Calculated properties

According to HSE06-D3(BJ)//r2SCAN+rVV10, the reaction O-H* + BCl3 → O-BCl2* + HCl (first ligand exchange) on amorphous SiO2 with a surface OH concentration of 4.1 per nm² (1.45 nm² cell) (remark: r2SCAN+rVV10 missed its lab check on barriers; one patch of a glass that a learned potential made) has an activation barrier relative to the adsorbed state of 0.38 eV, an energy of the transition state above the separated reactants of -0.50 eV, a reverse activation barrier with an intermediate as starting state of 0.34 eV and a maximum uphill energy along the full pathway through desorption, from any state to any later one of 0.40 eV.